## amorphous Al2O3 with 7.2 OH per 100 Å² of surface, RuO4 adsorbed, lateral cell area 1.11 nm², under 10 Pa of gas
transition-state theory on rev-vdW-DF2//r2SCAN+rVV10 results
remark: not checked against measurements; includes a surface proton's move; one patch of a glass that a learned potential made; the slab has a lower form
base-10 logarithm of the equilibrium fractional coverage of the intact adsorbate at 250 °C, without reactions: -6.2

## clean molybdenum (110) surface, MoOF4 adsorbed on a full inhibitor layer of (dimethylamino)trimethylsilane (bound by SiMe3(NMe2) → SiC5H14N* + ½ H2; 2.0 per nm²), lateral cell area 1.54 nm², under 10 Pa of gas
transition-state theory on optB88-vdW//r2SCAN+rVV10 results
remark: not checked against measurements; the inhibitors move aside, over an unknown barrier; with estimated vibrations
base-10 logarithm of the equilibrium fractional coverage of the intact adsorbate at 400 °C, without reactions: 0.0

## amorphous Si3N4 with surface densities of 4.3 NH2 and 4.3 NH per nm², tetrakis(dimethylamido)hafnium adsorbed, lateral cell area 1.16 nm², under 10 Pa of gas
transition-state theory on optB88-vdW//r2SCAN+rVV10 results
remark: not checked against measurements; one patch of a glass that a learned potential made; the adsorbed molecule has a nearly broken bond; the slab has a lower form
base-10 logarithm of the equilibrium fractional coverage of the intact adsorbate at 250 °C, without reactions: -8.5

## bare TiN(100) slab, RuO4 adsorbed on a full inhibitor layer of butanethiol (bound by BuSH → C4H9S* + ½ H2; 5.6 per nm²), less one molecule per cell,, lateral cell area 1.78 nm², under 10 Pa of gas
transition-state theory on rev-vdW-DF2//r2SCAN+rVV10 results
remark: not checked against measurements; its electronic state is in doubt; the adsorbed precursor is ionized, so this holds only at about one per cell; the reference layer relaxed to a lower form; with estimated vibrations
base-10 logarithm of the equilibrium fractional coverage of the intact adsorbate at 250 °C, without reactions: -5.6

## amorphous SiO2 with 4.1 OH per 100 Å² of surface, Mo(CO)6 adsorbed on a full inhibitor layer of benzotriazole (bound by benzotriazole + OH* → C6H4N3* + H2O; 2.1 per nm²), lateral cell area 1.45 nm², under 10 Pa of gas
transition-state theory on r2SCAN+rVV10 results
remark: not checked against measurements; one patch of a glass that a learned potential made; the slab has a lower form; with estimated vibrations
base-10 logarithm of the equilibrium fractional coverage of the intact adsorbate at 250 °C, without reactions: -6.7

## clean ruthenium (0001) surface, pentakis(dimethylamido)tantalum adsorbed on a full inhibitor layer of acetylacetone (enol) (bound by Hacac → C5H7O2* + ½ H2; 2.5 per nm²), less one molecule per cell,, lateral cell area 1.57 nm², under 10 Pa of gas
transition-state theory on optB88-vdW//r2SCAN+rVV10 results
remark: not checked against measurements; with estimated vibrations
base-10 logarithm of the equilibrium fractional coverage of the intact adsorbate at 250 °C, without reactions: -4.4

## amorphous HfO2 with 6.7 OH per nm², (cyclopentadienyl)tris(dimethylamido)hafnium adsorbed on a full inhibitor layer of ethanol (bound by EtOH + OH* → C2H5O* + H2O; 5.9 per nm²), less one molecule per cell,, 1.19 nm² cell, gas at 10 Pa
transition-state theory on r2SCAN+rVV10 results
remark: not checked against measurements; one patch of a glass that a learned potential made; with estimated vibrations
base-10 logarithm of the equilibrium fractional coverage of the intact adsorbate at 250 °C, without reactions: -7.2

## clean C54-TiSi2(001), MoCl5 adsorbed on a full inhibitor layer of butanethiol (bound by BuSH → C4H9S* + H*; 5.1 per nm²), less one molecule per cell,, lateral cell area 1.57 nm², under 10 Pa of gas
transition-state theory on optB88-vdW//r2SCAN+rVV10 results
remark: not checked against measurements; the slab has a lower form; with estimated vibrations
base-10 logarithm of the equilibrium fractional coverage of the intact adsorbate at 400 °C, without reactions: -0.4

## a-Si2N2O with NH2, OH and NH surface densities of 1.7, 3.4 and 3.4 nm⁻², MoCl5 adsorbed on a full inhibitor layer of (dimethylamino)trimethylsilane (bound by SiMe3(NMe2) + H* → SiC3H9* + C2H7N; 2.5 per nm²), less one molecule per cell,, lateral cell area 1.18 nm², under 10 Pa of gas
transition-state theory on r2SCAN+rVV10 results
remark: not checked against measurements; one patch of a glass that a learned potential made; the slab has a lower form; with estimated vibrations
base-10 logarithm of the equilibrium fractional coverage of the intact adsorbate at 400 °C, without reactions: -8.1

## clean copper (111) surface, SiH2I2 adsorbed on a full inhibitor layer of aniline (bound by aniline → C6H6N* + ½ H2; 5.4 per nm²), lateral cell area 1.48 nm², under 10 Pa of gas
transition-state theory on r2SCAN+rVV10 results
remark: not checked against measurements; with estimated vibrations
base-10 logarithm of the equilibrium fractional coverage of the intact adsorbate at 400 °C, without reactions: -11.7

## wurtzite CoO(0001) with 5.7 bridging OH per nm² (a model of native cobalt oxide), HfCl4 adsorbed on a full inhibitor layer of acetylacetone (enol) (bound by Hacac + OH* → C5H7O2* + H2O; 2.8 per nm²), less one molecule per cell,, lateral cell area 1.40 nm², under 10 Pa of gas
transition-state theory on HSE06-D3(BJ)//r2SCAN+rVV10 results
remark: not checked against measurements; with estimated vibrations
base-10 logarithm of the equilibrium fractional coverage of the intact adsorbate at 250 °C, without reactions: 0.0

## clean tungsten (110) surface, MoO2Cl2 adsorbed on a full inhibitor layer of butanal (bound by butanal → C4H7O* + ½ H2; 4.0 per nm²), lateral cell area 1.48 nm², under 10 Pa of gas
transition-state theory on optB88-vdW//r2SCAN+rVV10 results
remark: not checked against measurements; with estimated vibrations
base-10 logarithm of the equilibrium fractional coverage of the intact adsorbate at 400 °C, without reactions: -4.7